First-principles data

Crystal; Space group; Case; Functional; Remark; Result
BaAgAl; #129; in the unit cell of BaAgSn; DFT-PBEsol; -; "density of states within about 0.2 eV of the Fermi level 0.990 states/eV per atom; Drude plasma energy (mean over directions) 3.017 eV; Drude plasma energy (in the basal plane) 3.443 eV; Drude plasma energy (along c) 1.895 eV; resistivity times mean free path, ρλ (mean over directions) 18.99 10⁻¹⁶ Ω m²; resistivity times mean free path, ρλ (in the basal plane) 15.50 10⁻¹⁶ Ω m²"
Ca2CuPtN; #123; -; DFT-HSE06; without LO-TO splitting; highest zone-center phonon 686 cm-1
Nb3Mo3SnGe; #146; -; mBEEF; doubtful: it includes the strain energy of another functional's geometry; formation energy -0.24 eV/atom
ZnRh3; #187; -; AM05; -; volume 13.4 Å³/atom
InAl5P3Sb3; #156; -; DFT-r2SCAN; -; formation energy -0.36 eV/atom
CaCu2SeS; C2/m; -; DFT-PBEsol; doubtful; static dielectric constant 14.5
Sc5FePo6; #162; -; PBEsol+SOC; not the ground state; "density of states within about 0.4 eV of the Fermi level 0.886 states/eV per atom; largest spin moment on one atom 2.699 μB; largest orbital moment on one atom, in size 0.191 μB"
W2AlC; #194; in the unit cell of Ti2AlC; DFT-r2SCAN; -; density of states within about 0.2 eV of the Fermi level 0.595 states/eV per atom
Ti2GeN; #166; -; DFT (LDA); -; "density of states within about 0.2 eV of the Fermi level 0.606 states/eV per atom; mean Fermi velocity 4.157 10⁵ m/s"
Ca4Au2AsP; #10; -; DFT-PBEsol; -; "shear modulus (Hill average) 20.29 GPa; Young's modulus (Hill average) 51.98 GPa; Poisson's ratio (Hill average) 0.281; longitudinal speed of sound in a polycrystal 3.545 km/s; transverse speed of sound in a polycrystal 1.957 km/s; elastic Debye temperature 219.5 K"
Ag2TeI6; #148; -; HSE06+D3(BJ); -; lowest optical phonon at the zone centre (negative if imaginary) 21.75 cm⁻¹
Mg2SnGe2O8; #12; -; r2SCAN+D3(BJ)-ATM; -; theoretical band gap 3.52 eV